First-principles data

wurtzite GaN, Mn-for-Ga substitution paired with the N vacancy, charge 0, spin 5/2, about Cs symmetry, nucleus: Ga with 4 N at 1.91 to 1.96 Å, 3.19 Å from the atom with the most spin, mean of 2 alike / DFT-HSE06 (remark: the isotropic part lacks core polarization) / A$_{iso}$(⁶⁹Ga): 8.43 MHz / axial hyperfine coupling constant b of ⁶⁹Ga (with A∥ = a + 2b): 0.67 MHz
β-Ga$_2$O$_3$, Ca-for-Ga substitution paired with interstitial H, charge +1, spin 1/2, on the Ga site with 6 O at a mean 2.00 Å, about C1 symmetry, nucleus: Ga with 6 O at 1.94 to 2.07 Å, 2.07 Å from the atom with the most spin / DFT-HSE06 (remark: the isotropic part lacks core polarization) / A$_{iso}$(⁶⁹Ga): -43.0 MHz / axial hyperfine coupling constant b of ⁶⁹Ga (with A∥ = a + 2b): -0.52 MHz